Calculated properties

| crystal | system | theory | remark | net Rh deposition per ALD cycle at 100 °C [atoms/nm²] | net Rh deposition per ALD cycle at 200 °C [atoms/nm²] | net Rh deposition per ALD cycle at 300 °C [atoms/nm²] | net Rh deposition per ALD cycle at 400 °C [atoms/nm²] |
|---|---|---|---|---|---|---|---|
| thermal ALD of Rh on Rh(211) from [RhCl(PF3)2]2, then O3, then H2 | doses: 10 Pa for 2 s then 100 Pa for 10 s then 100 Pa for 10 s, with 5 s purges | a mean-field microkinetic model on r2SCAN+rVV10//rev-vdW-DF2 (worse than guessing on published processes) | this model missed its lab check; every site acts as a step edge in the model; the slab's lower magnetic state isn't used; self-limited growth | 6.3 | 4.3 | 8.6 | 9.2 |